DFT results

Q: What does DFT-PBE give for FeCo7 (space group Fmmm) (-2% biaxial strain in the (010) plane)?
A: The longest center-to-vertex distance in the Fe coordination polyhedron is 2.510 Å and the out-of-plane strain normal to (010) is 2.451 %.

Q: What does PET-OMat-S (machine-learned potential) give for Ag3Au3GaSb (space group #160)?
A: The ΔH_f is 0.01 eV per atom.

Task: estimate the DFT-PBE result for In2NAs (space group #160).
Answer: average DOS within approximately ±0.2 eV of the Fermi level 0.184 states/eV per atom and average v_F 3.800 10⁵ m/s

Q: What does DFT-PBEsol give for ordered Ge0.5Si0.5O2 (space group #216) (1.5 GPa) (remark: doubtful)?
A: The lattice parameter along the a axis is 7.645 Å, the mean NN distance is 1.619 Å and the mean bond length between the Ge site and its 4 nearest neighbours is 1.709 Å.

Q: What does SevenNet-l3i5 (machine-learned potential) give for Ti2Pd3 (space group #63) (shear strain of +1.2% between the [010] and [001] directions)?
A: The strain energy E_s is -0.009 meV atom⁻¹ and the τ is -0.027 GPa.

Task: estimate the DFT-PBEsol result for Pd3Nb2Te8 (space group #55).
Answer: volume 26.2 A^3/atom

Task: estimate the AM05 result for YSc2Ga2N5 (space group #44).
Answer: hole effective mass m_h* harmonically averaged over directions 0.426 mₑ

Q: What does TPSS give for K2TaNbO6 (space group #225) (remark: doubtful: it includes the strain energy of another functional's geometry)?
A: The ΔH_f is -2.54 eV per atom.